At the HISS level, Ag₂GeSiY₂ (P-6m2) (superlattice period 1 + 1) shows a volume per atom of 21.0 Å^3/atom.
According to r²SCAN, GeHf₂Ru₂Si (P-6m2) (superlattice period 2 + 2) has a ΔE_f of -0.65 eV per atom.
At the sX-LDA level, a sheet of SnAt2 (two layers, turned 180°, At over Sn) shows a valence band maximum below the vacuum level of 6.08 eV.
At the SevenNet-l3i5 (machine-learned potential) level, the vanadium tin antimonide V₂SnSb (Pmma) (superlattice period 2 + 2) shows a shear modulus (VRH average) of 47.34 GPa, an aggregate Young's modulus Y (VRH) of 125.4 GPa, a ν_H of 0.324, a polycrystalline longitudinal elastic wave velocity v_l of 5.021 km s⁻¹, a v_t (polycrystal) of 2.560 km s⁻¹ and a Θ_D (elastic) of 316.4 K.
According to SevenNet-0 (machine-learned potential), BaPd₂Ga intermetallic (R-3m) has a single-crystal elastic constant C44 of 15.47 GPa, a ν_H of 0.348, a polycrystalline longitudinal elastic wave velocity v_l of 3.398 km s⁻¹, a v_t (polycrystal) of 1.641 km s⁻¹ and a Θ_D (elastic) of 189.8 K.
According to HSE, FeGaMnNi₄Si (P4/mmm) (superlattice period 1 + 1) has an electronic density of states near the Fermi level (within about 0.4 eV) of 0.264 states/eV per atom, a spin polarisation near the Fermi level of 1.64 % and a maximum atom-resolved spin moment of 3.905 Bohr magnetons.
At the SevenNet-l3i5 (machine-learned potential) level, TiGaRuIr intermetallic (R-3m) (superlattice period 2 + 2) shows a shear modulus (VRH average) of 41.57 GPa, an aggregate Young's modulus Y (VRH) of 117.8 GPa, a ν_H of 0.417, a polycrystalline longitudinal elastic wave velocity v_l of 4.987 km s⁻¹, a v_t (polycrystal) of 1.877 km s⁻¹ and a Θ_D (elastic) of 260.3 K.
According to GGA-PBEsol, CdAs2 (I4122) has a ΔE_f of -0.04 eV per atom. When it is measured, the formation enthalpy is -4.2 kcal/mol (298 K).
At the PET-OMat-S (machine-learned potential) level, Sc₈FeRuCo₂ intermetallic (P2₁2₁2) (superlattice period 2 + 2) shows a shear modulus (VRH average) of 19.53 GPa, an aggregate Young's modulus Y (VRH) of 54.36 GPa, a ν_H of 0.392, a polycrystalline longitudinal elastic wave velocity v_l of 4.876 km s⁻¹, a v_t (polycrystal) of 2.058 km s⁻¹ and a Θ_D (elastic) of 259.4 K.
According to GGA-PBEsol, AgInSeS (P3m1) (3 + 3 superlattice) has a ΔE_f of -0.35 eV per atom.
At the PBEsol+DMFT level, Rh₆FeIr intermetallic (P-6m2) (superlattice period 1 + 1) shows a largest local d moment surviving at long times in the paramagnet of 2.694 Bohr magnetons and a max. instantaneous d moment of 2.906 Bohr magnetons.
According to SevenNet-0 (machine-learned potential), the scandium iridium tin germanide Sc₂Ir₄SnGe (P4/mmm) (superlattice period 1 + 1) has a ΔE_f of -0.71 eV per atom.
According to GGA-PBEsol, NbIrCo₂ intermetallic (Ama2) has a net spin moment of 0.03 μB/atom.
According to SCAN, GeSc₂Te (R-3m) has an electronic density of states near the Fermi level (within about 0.4 eV) of 0.178 states/eV per atom.
At the GGA-PBEsol level, Hg5ZnSeSTe4 (P3m1) (2 + 2 superlattice) shows a ΔE_f of -0.19 eV per atom.
At the HSE level, SSeSr₄Te₂ (Pmm2) shows a ΔE_f of -2.08 eV per atom.
At the r²SCAN level, BiInSeTe (P3m1) (superlattice period 3 + 3) shows a shear modulus (VRH average) of 21.54 GPa, an aggregate Young's modulus Y (VRH) of 53.02 GPa, a ν_H of 0.231, a polycrystalline longitudinal elastic wave velocity v_l of 2.949 km s⁻¹, a v_t (polycrystal) of 1.744 km s⁻¹ and a Θ_D (elastic) of 182.9 K.
At the GGA-PBEsol level, AsMnTe₂ (R-3m) (superlattice period 2 + 2) shows a volume per atom of 23.0 Å^3/atom.
At the BLYP level, GeHf₂N₄O₂Zr (P4mm) (superlattice period 1 + 1) shows an electronic density of states near the Fermi level (within about 0.4 eV) of 0.074 states/eV per atom.
According to r2SCAN+rVV10, the chromium tungsten boride CrWB₈ (P2/m) (superlattice period 1 + 1) has an electronic density of states near the Fermi level (within about 0.4 eV) of 0.117 states/eV per atom.
At the GGA-PBEsol level, MgPtAl intermetallic (P6₃/mmc) shows an electronic density of states near the Fermi level (within about 0.4 eV) of 0.307 states/eV per atom.
According to GGA-PBEsol, Ni₂Sn₂Al intermetallic (P-3m1) has an electronic density of states near the Fermi level (within about 0.4 eV) of 0.493 states/eV per atom and a highest Γ-point phonon frequency of the simulation cell of 270.5 1/cm.
According to MS-PBEl, Hf₂RuRh intermetallic (P4/mmm) (superlattice period 3 + 3) (remark: doubtful: it includes the strain energy of another functional's geometry) has a ΔE_f of -0.86 eV per atom.
At the r²SCAN level, Ag₂AsPSn (P2/m) (superlattice period 1 + 1) shows a volumetric mass density of 7.102 g cm⁻³, a ⟨d_NN⟩ of 2.674 Å, a lattice parameter a of 7.096 Å, a cell parameter along the b axis of 4.016 Å, a lattice parameter c of 7.225 Å and a β angle of the conventional unit cell of 90.28 deg.